When K on Ge's site in zinc-blende GeSi [F-43m] is calculated with DFT (r2SCAN) (remark: this charge state isn't settled), the closest potassium–silicon distance, charge state -2 is 2.77 Å and the K off-site displacement, q = -2 is 1.38 Å. When K on Si's site in diamond cubic Si [Fd-3m] is calculated with hybrid DFT (HSE06) (remark: this charge state isn't settled), the closest potassium–silicon distance, charge state +2 is 2.96 Å and the K off-site displacement, q = +2 is 0.48 Å. When K replacing Ge (K_{Ge}) in ordered Ge0.25Si0.75 [P-4m2] (atomically ordered alloy) is calculated with DFT (r2SCAN) (remark: this charge state isn't settled), the closest potassium–silicon distance, charge state +1 is 2.95 Å, the K off-site displacement, q = +1 is 1.20 Å, the closest potassium–silicon distance, charge state -1 is 3.05 Å and the K off-site displacement, q = -1 is 1.12 Å. When K replacing C (K_{C}) in 4H-SiC (2b site, CN = 4 (Si), d_avg = 1.88 Å) is calculated with DFT (r2SCAN) (remark: this charge state isn't settled), the closest potassium–silicon distance, charge state +3 is 2.62 Å, the K off-site displacement, q = +3 is 0.09 Å, the closest potassium–silicon distance, charge state 0 is 2.69 Å and the K off-site displacement, q = 0 is 0.02 Å. When interstitial K (K_{i}) in β-MoSi2 is calculated with hybrid DFT (HSE06) (remark: the guest may have taken a host atom's site; this charge state isn't settled), the closest potassium–silicon distance, charge state +1 is 2.65 Å and the closest potassium–silicon distance, charge state -3 is 2.53 Å.